Relaxed structures from a DFT study of Sb substituting for Si at the coincidence interface of Pnma NiSi(010) with Ta-terminated WC-type TaN(0001)

They can include metastable forms and reference structures, such as a clean host or a free molecule. Learned potentials proposed many of the starting structures, and made any amorphous part.

A slab (N57Ni72SbSi71Ta76), relaxed in r2SCAN with the first 58 atoms held:
277
Lattice="5.1101 5.5699 0 -15.3303 11.1397 0 0 0 34.4" pbc="T T F"
N -0.074 0.085 13.691
N -1.903 2.437 13.698
N 1.021 2.714 13.693
N -3.801 4.75 13.738
N -0.84 5.051 13.725
N 2.139 5.364 13.677
N 0.242 7.666 13.691
N -10.554 9.184 13.733
N -7.588 9.476 13.725
N -4.634 9.766 13.745
N -12.416 11.509 13.699
N -9.488 11.824 13.68
N -6.497 12.125 13.7
N -11.359 14.149 13.678
N -8.415 14.457 13.674
N -8.675 6.841 13.757
N -5.695 7.109 13.754
N -2.747 7.384 13.77
N -1.7 10.045 13.775
Ta 0.819 4.392 15.137
Ta 1.862 7.042 15.098
Ta -7.904 11.197 15.1
Ta -12.706 13.131 15.128
Ta -9.766 13.466 15.105
Ta -6.839 13.784 15.136
Ta -0.34 1.745 15.156
Ta -2.147 4.115 15.248
Ta 3.726 4.629 15.182
Ta -7.13 6.185 15.24
Ta -4.139 6.348 15.224
Ta -1.116 6.737 15.195
Ta -8.928 8.512 15.241
Ta -5.986 8.781 15.188
Ta -3.072 9.076 15.245
Ta -0.087 9.301 15.15
Ta -13.846 10.562 15.159
Ta -10.824 10.837 15.226
Ta -4.951 11.445 15.183
Si 2.403 5.701 17.246
Ni -6.505 12.171 17.19
Ni 1.123 1.718 17.268
Si -0.159 3.743 17.339
Ni 0.737 7.537 17.307
Si -10.601 8.76 17.346
Si -7.922 10.109 17.319
Si -12.514 11.301 17.301
Si -9.82 14.911 17.269
Ni -1.857 2.303 17.388
Si -2.525 5.937 17.367
Si -5.017 9.732 17.426
Si -2.6 10.581 17.409
Ni -8.991 12.522 17.361
Ni -11.563 13.456 17.361
Si -5.064 4.278 17.529
Ni -9.11 6.964 17.486
Ni -4.237 7.472 17.526
Ni -6.747 7.99 17.485
Ni -1.676 8.162 17.463
Ta -0.317 1.745 6.504
Ta -5.16 3.797 6.535
Ta -2.203 4.093 6.522
Ta 0.757 4.385 6.508
Ta 3.72 4.674 6.5
Ta -7.036 6.136 6.544
Ta -4.082 6.434 6.542
Ta -1.127 6.73 6.529
Ta 1.832 7.024 6.513
Ta -8.913 8.476 6.529
Ta -5.958 8.771 6.54
Ta -3.004 9.069 6.544
Ta -13.758 10.533 6.501
Ta -10.796 10.822 6.509
Ta -7.837 11.113 6.519
Ta -4.88 11.408 6.535
Ta -12.685 13.173 6.5
Ta -9.722 13.462 6.502
Ta -6.761 13.753 6.514
N -0.048 0.083 7.969
N -1.935 2.432 7.981
N 1.026 2.723 7.971
N -3.819 4.775 8.005
N -0.861 5.069 7.99
N 2.1 5.362 7.974
N -8.652 6.82 8.007
N -5.698 7.114 8.014
N -2.743 7.412 8.011
N 0.214 7.707 7.996
N -10.532 9.165 7.986
N -7.575 9.456 7.999
N -4.619 9.752 8.011
N -1.666 10.049 8.014
N -12.418 11.513 7.971
N -9.458 11.803 7.977
N -6.498 12.096 7.99
N -11.344 14.153 7.967
N -8.382 14.444 7.972
Ta -0.329 1.746 9.38
Ta -5.173 3.797 9.415
Ta -2.214 4.091 9.402
Ta 0.746 4.385 9.385
Ta 3.705 4.677 9.376
Ta -7.054 6.139 9.427
Ta -4.097 6.434 9.424
Ta -1.139 6.729 9.409
Ta 1.821 7.023 9.388
Ta -8.934 8.484 9.41
Ta -5.976 8.777 9.421
Ta -3.021 9.071 9.427
Ta -13.776 10.539 9.378
Ta -10.817 10.83 9.388
Ta -7.858 11.123 9.395
Ta -4.899 11.416 9.414
Ta -12.701 13.177 9.376
Ta -9.742 13.469 9.376
Ta -6.782 13.762 9.39
N -0.055 0.083 10.825
N -1.933 2.433 10.835
N 1.021 2.723 10.825
N 2.099 5.359 10.825
N -10.544 9.173 10.845
N -12.426 11.514 10.828
N -9.472 11.806 10.831
N -6.507 12.104 10.843
N -11.352 14.155 10.82
N -8.392 14.45 10.824
N -3.821 4.771 10.867
N -0.863 5.066 10.851
N -8.66 6.827 10.871
N -5.705 7.114 10.878
N -2.748 7.409 10.877
N 0.211 7.704 10.851
N -7.586 9.46 10.856
N -4.627 9.754 10.873
N -1.673 10.047 10.881
Ta -0.326 1.747 12.269
Ta -5.168 3.787 12.303
Ta -2.205 4.087 12.304
Ta 0.755 4.381 12.273
Ta 3.706 4.676 12.267
Ta -7.055 6.138 12.331
Ta -4.093 6.426 12.326
Ta -1.135 6.72 12.303
Ta 1.833 7.02 12.264
Ta -8.935 8.492 12.311
Ta -5.978 8.777 12.313
Ta -3.019 9.065 12.332
Ta -13.778 10.54 12.27
Ta -10.822 10.831 12.289
Ta -7.861 11.127 12.272
Ta -4.901 11.421 12.305
Ta -12.703 13.176 12.261
Ta -9.748 13.473 12.254
Ta -6.784 13.772 12.279
Si -0.547 1.052 18.797
Ni 3.732 4.473 18.799
Si 2.02 2.983 18.867
Ni 0.959 5.117 18.948
Ni -14.124 10.658 18.904
Si -7.908 13.851 18.855
Si -3.305 3.034 19.011
Ni -1.592 4.536 19.007
Si -0.677 6.739 18.997
Ni -11.547 10.012 19.031
Si -10.632 12.142 18.969
Ni -4.062 5.282 19.216
Si -5.768 6.779 19.169
Si -8.228 8.347 19.192
Si -3.164 8.522 19.23
Ni -6.529 9.996 19.186
Si -5.613 12.183 19.241
Ni -1.458 10.082 19.287
Ni -8.994 10.609 19.262
Ni -3.97 10.684 19.328
Ni 1.033 1.659 20.526
Ni -1.581 2.329 20.508
Si 2.674 5.707 20.495
Ni -11.697 13.508 20.519
Si -9.998 14.993 20.532
Si 0.103 3.828 20.589
Si -12.573 11.321 20.597
Ni 0.975 7.249 20.674
Ni -9.116 12.817 20.665
Si -2.422 5.778 20.784
Ni -1.555 7.943 20.834
Si -10.049 9.373 20.777
Si -7.445 11.264 20.849
Ni -6.616 13.464 20.824
Si -4.979 3.89 20.856
Si -7.483 5.74 20.95
Ni -9.184 7.213 20.935
Ni -4.119 7.264 20.92
Si -4.986 9.439 20.931
Ni -6.646 7.916 20.957
Si -0.589 1.069 22.17
Si 1.997 2.93 22.179
Ni 3.671 4.454 22.166
Ni 1.109 5.112 22.241
Ni -14.214 10.733 22.223
Si -3.12 2.924 22.316
Ni -1.44 4.434 22.322
Ni -11.666 10.06 22.338
Si -10.784 12.261 22.261
Si -8.257 14.134 22.331
Si -0.57 6.623 22.404
Ni -9.114 10.724 22.386
Ni -4 5.128 22.511
Si -5.69 12.192 22.534
Si -5.691 6.647 22.631
Si -8.227 8.527 22.574
Si -3.125 8.511 22.573
Ni -6.547 10.024 22.61
Ni -1.439 10.022 22.592
Ni -3.997 10.685 22.609
Ni 1.022 1.685 23.87
Ni -1.495 2.307 23.877
Si 0.185 3.832 23.925
Si 2.716 5.634 23.898
Si -12.606 11.369 23.932
Ni -11.785 13.54 23.89
Si -10.099 15.066 23.902
Ni 1.078 7.18 23.985
Ni -9.234 12.889 23.973
Si -2.354 5.701 24.09
Ni -1.464 7.87 24.145
Si -10.122 9.481 24.055
Ni -6.685 13.542 24.071
Si -4.895 3.818 24.185
Ni -9.223 7.249 24.181
Si -7.582 11.356 24.16
Si -7.516 5.685 24.338
Ni -4.044 7.223 24.252
Ni -6.659 7.891 24.327
Si -4.989 9.438 24.32
Si -0.625 1.006 25.477
Ni -14.196 10.756 25.509
Si -2.921 2.818 25.599
Ni -1.313 4.427 25.61
Ni 3.634 4.407 25.571
Ni 1.17 4.994 25.591
Si -10.759 12.462 25.64
Si -8.295 14.205 25.637
Si 1.949 2.76 25.743
Ni -11.728 10.204 25.675
Ni -9.218 10.793 25.676
Si -0.396 6.575 25.774
Si -3.031 8.59 25.797
Si -8.43 8.656 25.813
Si -5.761 12.288 25.807
Ni -3.879 5.005 25.878
Si -5.654 6.485 25.914
Ni -1.254 9.928 25.924
Ni -6.691 10.095 25.872
Ni -4.056 10.753 25.907
Ni 1.456 6.998 27.224
Ni -4.009 7.203 27.228
Ni -6.837 7.844 27.177
Ni 0.763 1.357 27.268
Ni -1.392 7.796 27.322
Si -12.492 11.619 27.339
Ni -6.892 13.61 27.303
Ni -11.596 13.813 27.327
Si 0.067 3.604 27.39
Si -2.25 5.767 27.409
Ni -9.444 7.571 27.424
Si -4.694 3.494 27.462
Si -5.157 9.207 27.486
Si -10.304 9.586 27.481
Si -7.936 11.539 27.519
Si -10.324 15.871 27.488
Si 2.327 4.765 27.607
Ni -2.38 3.567 27.703
Si -1.464 1.453 27.831
Ni -10.219 11.777 27.799
Ni -3.028 9.459 27.877
Ni -5.764 11.287 27.888
Si -9.185 13.778 27.936
Sb -7.918 6.137 28.675

A slab (N57Ni72SbSi71Ta76), relaxed in r2SCAN with the first 58 atoms held:
277
Lattice="5.1101 5.5699 0 -15.3303 11.1397 0 0 0 34.4" pbc="T T F"
N -0.074 0.085 13.691
N -1.903 2.437 13.698
N 1.021 2.714 13.693
N -3.801 4.75 13.738
N -0.84 5.051 13.725
N 2.139 5.364 13.677
N 0.242 7.666 13.691
N -10.554 9.184 13.733
N -7.588 9.476 13.725
N -4.634 9.766 13.745
N -12.416 11.509 13.699
N -9.488 11.824 13.68
N -6.497 12.125 13.7
N -11.359 14.149 13.678
N -8.415 14.457 13.674
N -8.675 6.841 13.757
N -5.695 7.109 13.754
N -2.747 7.384 13.77
N -1.7 10.045 13.775
Ta 0.819 4.392 15.137
Ta 1.862 7.042 15.098
Ta -7.904 11.197 15.1
Ta -12.706 13.131 15.128
Ta -9.766 13.466 15.105
Ta -6.839 13.784 15.136
Ta -0.34 1.745 15.156
Ta -2.147 4.115 15.248
Ta 3.726 4.629 15.182
Ta -7.13 6.185 15.24
Ta -4.139 6.348 15.224
Ta -1.116 6.737 15.195
Ta -8.928 8.512 15.241
Ta -5.986 8.781 15.188
Ta -3.072 9.076 15.245
Ta -0.087 9.301 15.15
Ta -13.846 10.562 15.159
Ta -10.824 10.837 15.226
Ta -4.951 11.445 15.183
Si 2.403 5.701 17.246
Ni -6.505 12.171 17.19
Ni 1.123 1.718 17.268
Si -0.159 3.743 17.339
Ni 0.737 7.537 17.307
Si -10.601 8.76 17.346
Si -7.922 10.109 17.319
Si -12.514 11.301 17.301
Si -9.82 14.911 17.269
Ni -1.857 2.303 17.388
Si -2.525 5.937 17.367
Si -5.017 9.732 17.426
Si -2.6 10.581 17.409
Ni -8.991 12.522 17.361
Ni -11.563 13.456 17.361
Si -5.064 4.278 17.529
Ni -9.11 6.964 17.486
Ni -4.237 7.472 17.526
Ni -6.747 7.99 17.485
Ni -1.676 8.162 17.463
Ta -0.317 1.745 6.503
Ta -5.16 3.797 6.535
Ta -2.203 4.093 6.522
Ta 0.757 4.385 6.508
Ta 3.72 4.674 6.5
Ta -7.036 6.136 6.544
Ta -4.082 6.434 6.542
Ta -1.127 6.73 6.529
Ta 1.832 7.024 6.513
Ta -8.913 8.476 6.529
Ta -5.958 8.771 6.54
Ta -3.004 9.069 6.544
Ta -13.758 10.533 6.501
Ta -10.797 10.822 6.509
Ta -7.837 11.113 6.519
Ta -4.88 11.408 6.534
Ta -12.685 13.173 6.5
Ta -9.722 13.462 6.502
Ta -6.761 13.753 6.514
N -0.049 0.083 7.968
N -1.935 2.432 7.981
N 1.026 2.723 7.971
N -3.819 4.775 8.005
N -0.861 5.069 7.99
N 2.1 5.362 7.974
N -8.652 6.82 8.007
N -5.698 7.114 8.014
N -2.743 7.412 8.011
N 0.214 7.707 7.996
N -10.532 9.165 7.986
N -7.575 9.456 7.998
N -4.62 9.752 8.011
N -1.666 10.049 8.014
N -12.418 11.513 7.97
N -9.458 11.803 7.977
N -6.498 12.096 7.99
N -11.344 14.153 7.967
N -8.382 14.444 7.972
Ta -0.329 1.746 9.38
Ta -5.173 3.797 9.415
Ta -2.214 4.091 9.402
Ta 0.746 4.385 9.384
Ta 3.705 4.677 9.376
Ta -7.054 6.139 9.427
Ta -4.097 6.434 9.424
Ta -1.139 6.729 9.409
Ta 1.821 7.023 9.388
Ta -8.934 8.484 9.41
Ta -5.976 8.777 9.42
Ta -3.021 9.071 9.427
Ta -13.776 10.539 9.378
Ta -10.817 10.83 9.387
Ta -7.858 11.123 9.395
Ta -4.899 11.416 9.414
Ta -12.701 13.177 9.376
Ta -9.742 13.469 9.376
Ta -6.782 13.762 9.39
N -0.055 0.083 10.824
N -1.933 2.433 10.835
N 1.021 2.723 10.824
N 2.099 5.359 10.825
N -10.544 9.173 10.845
N -12.426 11.514 10.828
N -9.472 11.806 10.831
N -6.507 12.104 10.843
N -11.352 14.155 10.82
N -8.393 14.45 10.824
N -3.821 4.771 10.866
N -0.863 5.066 10.85
N -8.66 6.827 10.871
N -5.705 7.114 10.878
N -2.748 7.409 10.876
N 0.211 7.704 10.85
N -7.586 9.46 10.856
N -4.627 9.754 10.872
N -1.673 10.048 10.881
Ta -0.326 1.747 12.269
Ta -5.168 3.787 12.303
Ta -2.205 4.087 12.304
Ta 0.755 4.381 12.273
Ta 3.706 4.676 12.266
Ta -7.055 6.138 12.331
Ta -4.093 6.426 12.326
Ta -1.135 6.72 12.303
Ta 1.833 7.02 12.264
Ta -8.935 8.492 12.311
Ta -5.978 8.777 12.313
Ta -3.019 9.065 12.332
Ta -13.778 10.54 12.269
Ta -10.822 10.831 12.289
Ta -7.861 11.127 12.272
Ta -4.901 11.421 12.305
Ta -12.703 13.176 12.261
Ta -9.748 13.473 12.253
Ta -6.784 13.772 12.279
Si -0.546 1.058 18.81
Ni 3.729 4.477 18.806
Si -7.897 13.851 18.843
Si 2.022 2.976 18.877
Ni -14.127 10.662 18.907
Si -3.302 3.022 19.017
Ni -1.59 4.531 19.006
Ni 0.966 5.111 18.954
Si -0.671 6.732 18.997
Ni -11.548 10.02 19.027
Si -10.634 12.155 18.977
Ni -4.059 5.273 19.217
Si -5.768 6.768 19.161
Si -8.233 8.353 19.188
Si -3.159 8.52 19.227
Ni -6.531 10 19.183
Si -5.611 12.185 19.237
Ni -1.457 10.075 19.288
Ni -8.997 10.616 19.254
Ni -3.972 10.681 19.326
Ni 1.035 1.664 20.547
Ni -1.578 2.328 20.526
Si 2.675 5.701 20.515
Ni -11.694 13.518 20.54
Si -10 15.011 20.547
Si 0.104 3.831 20.604
Si -12.568 11.329 20.601
Ni 0.975 7.241 20.688
Ni -9.114 12.831 20.665
Si -2.415 5.763 20.785
Ni -1.552 7.931 20.835
Si -10.049 9.384 20.774
Si -7.45 11.278 20.837
Ni -6.614 13.477 20.808
Si -4.973 3.878 20.854
Si -7.489 5.738 20.943
Ni -9.187 7.217 20.931
Ni -4.115 7.252 20.903
Ni -6.651 7.911 20.946
Si -4.989 9.43 20.918
Si -0.583 1.078 22.198
Si 1.994 2.935 22.209
Ni 3.673 4.462 22.194
Ni -14.197 10.747 22.235
Si -3.121 2.914 22.329
Ni -1.44 4.428 22.342
Ni 1.099 5.107 22.269
Ni -11.655 10.071 22.345
Si -10.772 12.271 22.268
Si -8.236 14.145 22.328
Si -0.579 6.616 22.42
Ni -9.11 10.731 22.39
Ni -3.995 5.111 22.511
Si -5.7 12.205 22.523
Si -5.684 6.628 22.595
Si -8.237 8.537 22.56
Si -3.126 8.502 22.551
Ni -6.551 10.03 22.584
Ni -1.441 10.01 22.585
Ni -4.006 10.686 22.593
Ni 1.038 1.694 23.901
Ni -1.505 2.315 23.9
Si 2.691 5.643 23.916
Ni -11.756 13.547 23.892
Si -10.051 15.082 23.902
Si 0.182 3.839 23.989
Ni 1.052 7.18 24.009
Si -12.56 11.375 23.969
Ni -9.201 12.91 23.982
Si -2.363 5.661 24.124
Si -10.14 9.503 24.066
Si -7.571 11.36 24.145
Ni -6.678 13.554 24.093
Si -4.914 3.818 24.2
Ni -4.048 7.194 24.205
Ni -9.23 7.255 24.172
Ni -1.486 7.866 24.161
Si -7.533 5.702 24.286
Ni -6.652 7.889 24.273
Si -4.981 9.414 24.274
Si -0.646 1.015 25.499
Ni 3.684 4.394 25.504
Ni -14.167 10.821 25.522
Si -2.957 2.792 25.627
Si -10.713 12.507 25.647
Ni -1.342 4.404 25.672
Ni 1.189 4.972 25.674
Ni -9.19 10.784 25.664
Si -8.285 14.26 25.67
Si 1.974 2.779 25.764
Si -0.442 6.522 25.764
Si -3.088 8.549 25.786
Si -8.372 8.67 25.757
Ni -6.642 10.096 25.817
Ni -11.696 10.252 25.801
Si -5.787 12.262 25.78
Ni -3.94 5.006 25.909
Si -5.634 6.53 25.889
Ni -1.358 9.976 25.926
Ni -4.07 10.738 25.905
Ni 1.311 6.99 27.228
Ni -6.766 7.948 27.152
Ni 0.732 1.392 27.305
Ni -4.033 7.243 27.3
Ni -9.337 7.416 27.298
Ni -1.467 7.756 27.289
Ni -6.854 13.577 27.305
Ni -11.54 13.856 27.341
Si -2.317 5.746 27.442
Si -12.547 11.737 27.365
Si 2.608 4.869 27.521
Si -7.602 5.972 27.522
Si 0.254 9.076 27.487
Si -10.182 9.471 27.478
Si -10.218 15.871 27.465
Si -5.104 9.266 27.6
Si -7.993 11.5 27.562
Si -1.556 1.539 27.721
Ni -2.642 3.585 27.724
Ni -10.284 11.684 27.745
Ni -2.966 9.487 27.897
Ni -5.85 11.293 27.866
Si -9.194 13.701 27.889
Sb -0.023 3.785 28.087

A slab (N57Ni72SbSi71Ta76), relaxed in r2SCAN with the first 58 atoms held:
277
Lattice="5.1101 5.5699 0 -15.3303 11.1397 0 0 0 34.4" pbc="T T F"
N -0.074 0.085 13.691
N -1.903 2.437 13.698
N 1.021 2.714 13.693
N -3.801 4.75 13.738
N -0.84 5.051 13.725
N 2.139 5.364 13.677
N 0.242 7.666 13.691
N -10.554 9.184 13.733
N -7.588 9.476 13.725
N -4.634 9.766 13.745
N -12.416 11.509 13.699
N -9.488 11.824 13.68
N -6.497 12.125 13.7
N -11.359 14.149 13.678
N -8.415 14.457 13.674
N -8.675 6.841 13.757
N -5.695 7.109 13.754
N -2.747 7.384 13.77
N -1.7 10.045 13.775
Ta 0.819 4.392 15.137
Ta 1.862 7.042 15.098
Ta -7.904 11.197 15.1
Ta -12.706 13.131 15.128
Ta -9.766 13.466 15.105
Ta -6.839 13.784 15.136
Ta -0.34 1.745 15.156
Ta -2.147 4.115 15.248
Ta 3.726 4.629 15.182
Ta -7.13 6.185 15.24
Ta -4.139 6.348 15.224
Ta -1.116 6.737 15.195
Ta -8.928 8.512 15.241
Ta -5.986 8.781 15.188
Ta -3.072 9.076 15.245
Ta -0.087 9.301 15.15
Ta -13.846 10.562 15.159
Ta -10.824 10.837 15.226
Ta -4.951 11.445 15.183
Si 2.403 5.701 17.246
Ni -6.505 12.171 17.19
Ni 1.123 1.718 17.268
Si -0.159 3.743 17.339
Ni 0.737 7.537 17.307
Si -10.601 8.76 17.346
Si -7.922 10.109 17.319
Si -12.514 11.301 17.301
Si -9.82 14.911 17.269
Ni -1.857 2.303 17.388
Si -2.525 5.937 17.367
Si -5.017 9.732 17.426
Si -2.6 10.581 17.409
Ni -8.991 12.522 17.361
Ni -11.563 13.456 17.361
Si -5.064 4.278 17.529
Ni -9.11 6.964 17.486
Ni -4.237 7.472 17.526
Ni -6.747 7.99 17.485
Ni -1.676 8.162 17.463
Ta -0.317 1.745 6.503
Ta -5.16 3.798 6.535
Ta -2.203 4.093 6.522
Ta 0.757 4.385 6.508
Ta 3.72 4.674 6.5
Ta -7.036 6.136 6.544
Ta -4.083 6.434 6.542
Ta -1.127 6.73 6.529
Ta 1.832 7.024 6.513
Ta -8.913 8.476 6.529
Ta -5.958 8.771 6.54
Ta -3.004 9.069 6.544
Ta -13.758 10.533 6.501
Ta -10.797 10.822 6.509
Ta -7.837 11.114 6.519
Ta -4.88 11.408 6.534
Ta -12.685 13.173 6.5
Ta -9.722 13.462 6.502
Ta -6.761 13.753 6.514
N -0.049 0.083 7.968
N -1.935 2.432 7.981
N 1.026 2.723 7.971
N -3.819 4.775 8.005
N -0.861 5.069 7.99
N 2.1 5.362 7.974
N -8.652 6.82 8.007
N -5.698 7.114 8.014
N -2.743 7.412 8.011
N 0.214 7.707 7.996
N -10.532 9.165 7.986
N -7.576 9.456 7.998
N -4.62 9.752 8.011
N -1.666 10.049 8.014
N -12.418 11.513 7.97
N -9.458 11.803 7.977
N -6.498 12.096 7.99
N -11.344 14.153 7.967
N -8.382 14.444 7.972
Ta -0.329 1.746 9.38
Ta -5.173 3.797 9.415
Ta -2.214 4.091 9.402
Ta 0.745 4.385 9.384
Ta 3.705 4.677 9.376
Ta -7.054 6.139 9.427
Ta -4.097 6.434 9.424
Ta -1.139 6.729 9.409
Ta 1.821 7.023 9.388
Ta -8.934 8.484 9.41
Ta -5.977 8.777 9.42
Ta -3.021 9.071 9.427
Ta -13.776 10.539 9.378
Ta -10.817 10.83 9.387
Ta -7.858 11.123 9.395
Ta -4.899 11.416 9.414
Ta -12.701 13.177 9.376
Ta -9.742 13.469 9.376
Ta -6.782 13.762 9.39
N -0.055 0.083 10.824
N -1.933 2.433 10.835
N 1.021 2.723 10.825
N 2.099 5.359 10.825
N -10.544 9.173 10.845
N -12.426 11.514 10.828
N -9.472 11.806 10.831
N -6.507 12.104 10.843
N -11.352 14.155 10.82
N -8.393 14.45 10.824
N -3.821 4.771 10.867
N -0.863 5.066 10.85
N -8.66 6.827 10.871
N -5.705 7.114 10.878
N -2.748 7.409 10.876
N 0.211 7.704 10.85
N -7.586 9.46 10.856
N -4.627 9.754 10.873
N -1.673 10.048 10.881
Ta -0.326 1.747 12.269
Ta -5.168 3.787 12.303
Ta -2.205 4.087 12.304
Ta 0.754 4.381 12.273
Ta 3.706 4.676 12.266
Ta -7.055 6.138 12.331
Ta -4.094 6.426 12.326
Ta -1.135 6.72 12.303
Ta 1.833 7.02 12.264
Ta -8.935 8.492 12.311
Ta -5.978 8.777 12.313
Ta -3.019 9.066 12.332
Ta -13.778 10.54 12.269
Ta -10.822 10.831 12.289
Ta -7.861 11.127 12.272
Ta -4.901 11.421 12.305
Ta -12.703 13.177 12.261
Ta -9.748 13.473 12.253
Ta -6.784 13.772 12.279
Si -0.543 1.048 18.8
Ni 3.731 4.47 18.799
Si 2.023 2.97 18.877
Ni -14.124 10.652 18.911
Si -7.929 13.861 18.867
Si -3.3 3.031 19.007
Ni -1.587 4.53 19.003
Ni 0.968 5.105 18.953
Si -0.668 6.727 18.985
Ni -11.548 10.014 19.034
Si -10.631 12.147 18.977
Ni -4.058 5.283 19.208
Si -5.773 6.779 19.165
Si -8.231 8.356 19.192
Si -3.163 8.541 19.215
Ni -6.533 10.014 19.185
Si -5.619 12.201 19.244
Ni -1.458 10.088 19.284
Ni -8.995 10.615 19.266
Ni -3.978 10.698 19.328
Ni 1.034 1.646 20.545
Ni -1.579 2.319 20.51
Si 2.679 5.694 20.503
Ni -11.696 13.503 20.533
Si 0.106 3.816 20.59
Si -12.573 11.308 20.618
Si -10.002 15 20.55
Ni 0.98 7.241 20.665
Ni -9.124 12.821 20.69
Si -4.968 3.882 20.834
Si -2.41 5.782 20.765
Ni -1.547 7.943 20.81
Si -10.059 9.393 20.792
Ni -6.622 13.481 20.823
Si -7.488 5.756 20.936
Ni -9.189 7.232 20.941
Ni -4.112 7.269 20.883
Si -4.994 9.451 20.924
Si -7.45 11.277 20.86
Ni -6.651 7.929 20.957
Si -0.596 1.059 22.181
Si 1.997 2.917 22.196
Ni 3.667 4.445 22.188
Ni 1.103 5.103 22.243
Si -3.121 2.921 22.306
Ni -1.44 4.435 22.312
Ni -14.216 10.724 22.258
Si -10.798 12.264 22.288
Si -0.564 6.629 22.39
Ni -11.67 10.064 22.379
Ni -9.122 10.728 22.415
Si -8.248 14.131 22.358
Ni -3.984 5.126 22.475
Si -3.112 8.523 22.524
Si -5.671 6.633 22.579
Si -8.235 8.541 22.582
Ni -6.545 10.043 22.617
Ni -1.425 10.022 22.563
Ni -3.993 10.707 22.586
Si -5.695 12.229 22.551
Ni 1.009 1.67 23.88
Ni -1.516 2.309 23.878
Si 0.17 3.819 23.922
Si 2.691 5.633 23.901
Ni -11.794 13.527 23.927
Si -10.111 15.061 23.935
Ni 1.063 7.195 23.982
Si -12.601 11.351 24.002
Ni -9.227 12.881 23.993
Si -2.348 5.702 24.068
Ni -1.46 7.895 24.127
Si -10.13 9.502 24.104
Ni -6.684 13.564 24.139
Si -4.887 3.845 24.176
Ni -4.022 7.213 24.181
Ni -9.215 7.266 24.217
Si -4.915 9.403 24.25
Si -7.581 11.357 24.174
Si -7.505 5.707 24.285
Ni -6.617 7.879 24.254
Si -0.673 0.999 25.477
Ni -14.227 10.772 25.549
Si -2.944 2.832 25.602
Ni -1.334 4.436 25.607
Ni 3.59 4.402 25.588
Ni 1.14 5.003 25.58
Si 1.877 2.77 25.744
Si -0.426 6.58 25.749
Ni -6.539 10.043 25.722
Ni -9.208 10.778 25.68
Si -10.729 12.502 25.682
Si -8.333 14.217 25.68
Si -3.019 8.538 25.788
Si -8.312 8.685 25.787
Ni -11.739 10.199 25.811
Si -5.812 12.234 25.792
Ni -3.877 5.033 25.884
Si -5.575 6.553 25.886
Ni -1.3 9.987 25.918
Ni -4.033 10.734 25.902
Ni 1.383 7.028 27.216
Ni -6.705 7.967 27.168
Ni 0.639 1.379 27.284
Ni -3.969 7.251 27.31
Ni -9.32 7.357 27.266
Ni -1.373 7.784 27.334
Si -12.667 11.648 27.329
Ni -6.849 13.578 27.326
Ni -11.722 13.802 27.34
Si 0.011 3.632 27.408
Si -2.239 5.77 27.436
Si -10.156 9.425 27.4
Si -4.731 3.543 27.485
Si -7.529 5.975 27.464
Si -10.402 15.86 27.505
Si 2.258 4.792 27.615
Si -5.04 9.296 27.58
Ni -2.432 3.586 27.708
Si -1.557 1.465 27.849
Ni -5.997 11.254 27.793
Ni -10.452 11.605 27.752
Si -9.348 13.674 27.756
Ni -2.899 9.495 27.882
Sb -8.155 11.616 28.892
